crystal; symmetry; case; theory; remark; E_f [eV per atom]
AgCoAsCl; R3m; -; MACE-MPA-0 (machine-learned potential); -; -0.14
BiIn3Se2Te4; R3m; -; rev-vdW-DF2; -; -0.30
NbWSe₄; P6̄m2; -; PET-OMat-S (machine-learned potential); doubtful: it includes the strain energy of another functional's geometry; -0.66
Sn₂GeSiO₈; C2; -; MACE-MPA-0+D3(BJ) (machine-learned potential); -; -1.96
Rb2PtSi2; P-3m1; -; PBE; -; -0.04
TiMo₂SiC₄; P3m1; P3m1 order with 30% unlike pairs; SevenNet-l3i5 (machine-learned potential); -; 0.12
PbSrZrSnO₆; F4̄3m; -; SevenNet-0 (machine-learned potential); -; -2.34
TaNb₂AsP₂; Cm; -; PBE; -; -0.88
SnPb₄CGe₄; R3m; -; PBEsol; -; 0.56
TiNbAl4; Amm2; -; r2SCAN; doubtful: it includes the strain energy of another functional's geometry; -0.38
Pb2TiNbSe6; P-3m1; -; PET-OMAD-S (machine-learned potential); -; -0.61
Hg₂SeTe; Pmc2₁; -; PBEsol; -; -0.16
MoNi₂Sn; Fm3̄m; -; MACE-MPA-0 (machine-learned potential); -; 0.12
alpha′-NaV₂O₅; -; started as Pmmn; PBEsol; -; -2.41
Zr₃TiNb₂N₆; Pm; -; PET-OMAD-S (machine-learned potential); -; -1.69
TlNaTiF₆; F4̄3m; -; PET-MAD-S 1.6 (machine-learned potential); -; -3.25